Ag6AsPO8 (R3) (biaxially strained by -1.5% in the (10-10) plane) was studied in CHGNet 0.3.0 (machine-learned potential), where its energy relative to the unstrained structure equals 0.522 meV/atom and its mean in-plane normal stress in the tension-positive convention equals -0.369 GPa.
Co2FeNiS6 (R3) (uniaxially strained by +1.5% along [0001], zero transverse strain) was studied in SevenNet-l3i5 (machine-learned potential), where its energy relative to the unstrained structure equals 1.180 meV/atom and its uniaxial normal stress (compression negative) equals 1.796 GPa.
Within DFT-PBEsol, Na4MgSi2Se6 (C2) (under uniaxial strain of -3% in the [100] direction) is found to have an energy relative to the unstrained structure of 3.944 meV/atom and a uniaxial normal stress (compression negative) of -1.690 GPa.
Within SevenNet-0 (machine-learned potential), cesium silver bismuth chloride double perovskite (biaxially strained by -0.75% in the (001) plane) is found to have an energy relative to the unstrained structure of 0.243 meV/atom and a mean in-plane normal stress in the tension-positive convention of -0.165 GPa.